First-principles data

r2SCAN gives lithium indium pyrophosphate (LiInP2O7) [No. 4] a Fröhlich α (electrons) of 2.45, an electron-polaron binding energy Eb of 173 meV, an effective mass of the electron polaron of 0.89 m0 and an average ħω_LO of 68 meV.